Computed values

- MgO [Fm-3m], N on O's site next to Na on Mg's site: HSE binding energy (positive if they attract) (N_O(+3) + Na_Mg(0) → N_O–Na_Mg(+3)) 2.26 eV, binding energy (positive if they attract) (N_O(+1) + Na_Mg(-1) → N_O–Na_Mg(0)) 0.70 eV, binding energy (positive if they attract) (N_O(0) + Na_Mg(-1) → N_O–Na_Mg(-1)) 0.14 eV, binding energy (positive if they attract) (N_O(-1) + Na_Mg(-1) → N_O–Na_Mg(-2)) -0.92 eV
- C2H3KS3 (100) [P21/c, #14], H-terminated, with 2 H, C and 2 S beneath, from the bulk band edges: HSE electron affinity 2.16 eV
- ZnSe2O5 [Pbcn, #60], O vacancy defect (Vac_O), 8d site (0.2, 0.21, 0.16): HSE (remark: further charges may be stable) transition level above valence band (+2/+1) 1.52 eV, transition level below conduction band (+2/+1) 2.88 eV, transition level above valence band (+1/0) 1.70 eV, transition level below conduction band (+1/0) 2.70 eV
- δ′-SrSiO3 [P21/c, #14], native Sr interstitial (Sr_i): r²SCAN with HSE06 band edges (remark: further charges may be stable) unpaired electrons (charge +2) 0.00, unpaired electrons (charge +1) 1, unpaired electrons (charge 0) 0.00
- wolframite-type GaTaO4 [P2/c, #13], substitutional Mg impurity at the Ga site (Mg_Ga): r²SCAN with HSE06 band edges emission width at 300 K (electron capture at charge 0) 0.71 eV
- ordered InAs0.75P0.25 [P-43m, #215], native As interstitial (As_i), under the most favorable growth conditions for the defect: r²SCAN+rVV10 with HSE06 band edges (remark: further charges may be stable) formation energy with Fermi level in mid gap 2.62 eV
- Cu2Ti0.5La0.5In [Fm-3m, #225], random solid solution: r²SCAN volume 17.6 Å³ per atom
- chalcopyrite MgSiAs2 [I-42d, #122], As vacancy defect (Vac_As): r²SCAN with HSE06 band edges unpaired electrons (charge +3) 0.00, unpaired electrons (charge +2) 1, unpaired electrons (charge +1) 0.00, unpaired electrons (charge 0) 1, unpaired electrons (charge -1) 0.00
- Y3Pd4 [R-3, #148], neutral Pd vacancy defect (Vac_Pd), 3a position, fractional coordinates 0, 0, 0, palladium-rich environment: r²SCAN defect formation energy 1.58 eV
- NaBH4 [P42/nmc], Ge on B's site: HSE transition level above valence band (+1/-1) 5.10 eV, transition level below conduction band (+1/-1) 2.52 eV
- ordered Mg0.8Zn0.2Se (11-20) [R3m, #160], Mg4ZnSe5-terminated, with Mg4ZnSe5 beneath, from the bulk band edges: HSE ionization potential 6.61 eV
- FeNi8 (301) [I4/mmm, #139], FeNi8-terminated, with FeNi8 beneath: r²SCAN surface energy 2.22 J/m²
- CsCl-type CoSi (100) [Pm-3m, #221], terminated by half a layer of Si, with Co beneath: r²SCAN tensile surface stress averaged over directions 2.4 N/m
- Ni3Pb2S2 (01-12) [R-3m, #166], S-terminated, with 2 Ni beneath: r²SCAN work function 5.47 eV
- LiTa3O8 [C2/c], Cl on O's site, site 8f at 0.15 0.05 0.06: r²SCAN with HSE06 band edges transition level above valence band (+1/0) 4.53 eV, transition level below conduction band (+1/0) 0.41 eV
- diamond-cubic Ge [Fd-3m, #227], Si–Bi defect pair (Si_Ge–Bi_Ge): r²SCAN lowest energy found relative to the nearest pair (charge +1, 4.01 Å apart) -0.04 eV, lowest energy found relative to the nearest pair (charge +1, 4.71 Å apart) -0.03 eV, lowest energy found relative to the nearest pair (charge +1, 5.68 Å apart) -0.04 eV
- Hg5O4Cl2 (110) [Ibam, #72], Cl-terminated, with half a layer of Hg, 2 O, Hg and Hg3O2 beneath, from the bulk band edges: HSE ionization potential 7.94 eV
- Y(BH4)3 [Fm-3c], Hf on Y's site: r²SCAN with HSE06 band edges transition level above valence band (+1/0) 4.69 eV, transition level below conduction band (+1/0) 1.20 eV
- CsDyMo2O8 (10-1) [P2/c, #13], terminated by half a layer of O, with O beneath: r²SCAN surface energy 0.40 J/m²
- AgIn5Se8 [P-42m, #111], substitutional Sr impurity at the Ag site (Sr_Ag), under the most favorable growth conditions for the defect: r²SCAN+rVV10 with HSE06 band edges formation energy with Fermi level at valence band top (charge +1) 0.48 eV, formation energy with Fermi level at valence band top (charge 0) 1.65 eV
- Ba2BiInS5 [Cmc21, #36], In vacancy defect (Vac_In): r²SCAN+rVV10 with HSE06 band edges (remark: further charges may be stable) transition level above valence band (+3/+1) 0.42 eV, transition level below conduction band (+3/+1) 1.86 eV, transition level above valence band (+1/-1) 0.91 eV, transition level below conduction band (+1/-1) 1.36 eV, transition level above valence band (-1/-3) 1.26 eV, transition level below conduction band (-1/-3) 1.02 eV
- weberite-type Ca2Sb2O7, substitutional Li impurity at the Ca site (Li_Ca), under growth conditions most conducive to the defect, on the 4a site at (0, 0, 0): r²SCAN with HSE06 band edges (remark: further charges may be stable) formation energy with Fermi level at valence band top (charge +1) 2.04 eV, formation energy with Fermi level at valence band top (charge 0) 1.85 eV, formation energy with Fermi level at valence band top (charge -1) 3.07 eV
- AsSe2 [C2]: r²SCAN+rVV10 layer thickness between outermost nuclei 3.03 Å, layer spacing in the crystal 4.94 Å, shortest contact between layers 3.34 Å
- Sr3(BO3)2 (10-11) [R-3c, #167], O-terminated, with SrBO beneath: r²SCAN surface energy 1.16 J/m²